orthorhombic GdScAl₂O₆ [Pmc2₁, No. 26] by r²SCAN → crystal density 5.92 g/cm³, energy above the convex hull of competing phases 45 meV/atom, E_coh per atom 6.77 eV atom⁻¹
monoclinic Cu₂CdSiTe₂S₂ [C2, No. 5] by HSE06 → net magnetic moment μ 0.00 μB/atom